alpha-cristobalite SiO2 (101) surface bearing 4.9 F per square nanometre, ligand transfer F* + GeCl4 → Cl* + GeFCl3, which hands Cl to a top Si atom (originally bonded to 3 O and 1 F), cell area 1.63 nm² / HSE06-D3(BJ)//r²SCAN+rVV10 (remark: r2SCAN+rVV10 missed its lab check on barriers) / activation energy from the adsorbed state: 2.17 eV / transition-state energy vs. reactants at infinite separation: 1.74 eV / Ea,rev (from the adsorbed products): 1.46 eV / overall barrier including desorption (largest rise from any state to a later one): 2.17 eV